| Crystal | Theory | Result |
|---|---|---|
| hexagonal TaB2(0001) on top of trigonal TiSe2(0001) | r2SCAN+rVV10 | separation work 2.14 J/m^2; minimum interfacial distance 2.50 Å; contact potential Vc -0.596 eV |
| Pmc21 ScAlN2(010) [wurtzite (10-10)] on Fm-3m HgF2(111) | r2SCAN+rVV10 | separation work 2.54 J/m^2; minimum interfacial distance 2.00 Å; interface dipole Δ -2.22 eV |